First-principles data

## Cu2 Pd1 Zr2 (space group I4/mmm)
PBEsol results
compression modulus: 136 GPa

## Ba2 Ca1 H6 (space group Fm-3m)
optB88-vdW results
compression modulus: 28 GPa

## C4 Hf2 Ta1 V3 (space group C2)
PBEsol results
remark: doubtful: it relaxed to a cell whose proportions differ from the given one's by over 8%
compression modulus: 217 GPa

## Cu1 Pd2 Zn5 (space group I4/mmm)
PBEsol results
compression modulus: 143 GPa

## As1 Ca1 Cu2 Si1 (space group I4mm)
HSE06 results
compression modulus: 84 GPa

## Ge6 Ta1 V2 (space group C222)
PET-OMat-S (machine-learned potential) results
compression modulus: 141 GPa

## Ba10 Ga1 In1 (space group I4/mmm)
MACE-MPA-0 (machine-learned potential) results
compression modulus: 13 GPa

## Ir1 Nb1 Zr2 (space group Ama2)
PBEsol results
compression modulus: 177 GPa

## Au1 Nb1 (space group P4/mmm)
HSE06 results
compression modulus: 195 GPa

## Al3 As2 Sb1 (space group P3m1)
PET-OMAD-S (machine-learned potential) results
compression modulus: 61 GPa

## C1 Fe2 Ga1 (space group C2/m)
PET-OMat-S (machine-learned potential) results
remark: not the ground state
compression modulus: 156 GPa

## Sr3Mg2Cu2As4 (space group P-3m1)
PBEsol results
compression modulus: 58 GPa